Calculated properties

crystal & symmetry & method & total magnetic moment per atom [μB/atom] \\
\hline
La2Zn3Al & Fmmm & DFT (r2SCAN) & 0.09 \\
CsYbGeS3 & Cmcm & r2SCAN+rVV10 & 0.03 \\
CoNi5Ga6 & Immm & DFT (r2SCAN) & 0.00 \\
Sc2MnRh5B2 & P4/mbm & DFT (r2SCAN) & 0.42 \\
AgNiSe2 & R-3m & DFT (r2SCAN) & 0.24 \\
Cs3Pa3US8 & R-3m & r2SCAN+rVV10 & 0.00 \\
Ca5PdO6 & C2/m & DFT (r2SCAN) & 0.00 \\
Rb3USn2S6 & C2/m & r2SCAN+rVV10 & 0.00 \\
Y3Fe7B2 & R-3m & DFT (r2SCAN) & 0.00 \\
NaLi4F6 & Cmcm & DFT (r2SCAN) & 0.09 \\
GaTi4Se4S4 & F-43m & DFT (r2SCAN) & 0.00 \\
Fe2VTe3 & P2_1/m & r2SCAN+rVV10 & 0.00 \\